We ran G0W0@ωB97X-D3(BJ)//ωB97X-D3(BJ) on gaseous GaMe2Ph (name: dimethyl(phenyl)gallium) (remark: not checked against measurements) and found that its IE of occupied level 14, numbered from the top with degenerate levels merged is 23.1 eV, its IE of occupied level 15, numbered from the top with degenerate levels merged is 23.4 eV, its IE of occupied level 16, numbered from the top with degenerate levels merged is 25.3 eV, its IE of occupied level 17, numbered from the top with degenerate levels merged is 25.4 eV and its IE of occupied level 18, numbered from the top with degenerate levels merged is 26.1 eV. When gaseous ZnCl2(NMe3) (name: dichloro(trimethylamine)zinc) is calculated with G0W0@ωB97X-D3(BJ)//ωB97X-D3(BJ) (remark: not checked against measurements), the IE of occupied level 14, numbered from the top with degenerate levels merged is 17.5 eV, the IE of occupied level 15, numbered from the top with degenerate levels merged is 18.0 eV, the IE of occupied level 16, numbered from the top with degenerate levels merged is 21.2 eV, the IE of occupied level 17, numbered from the top with degenerate levels merged is 23.7 eV, the IE of occupied level 18, numbered from the top with degenerate levels merged is 24.1 eV and the IE of occupied level 19, numbered from the top with degenerate levels merged is 30.1 eV. We ran G0W0@ωB97X-D3(BJ)//ωB97X-D3(BJ) on gaseous Al(iPr)Cl2 (name: dichloro(isopropyl)aluminium) (remark: not checked against measurements) and found that its IE of occupied level 14, numbered from the top with degenerate levels merged is 22.6 eV, its IE of occupied level 15, numbered from the top with degenerate levels merged is 24.9 eV and its IE of occupied level 16, numbered from the top with degenerate levels merged is 25.0 eV. We ran G0W0@ωB97X-D3(BJ)//ωB97X-D3(BJ) on gaseous Al(SiMe3)Cl2 (name: dichloro(trimethylsilyl)aluminium) (remark: not checked against measurements) and found that its IE of occupied level 14, numbered from the top with degenerate levels merged is 23.2 eV and its IE of occupied level 15, numbered from the top with degenerate levels merged is 24.8 eV.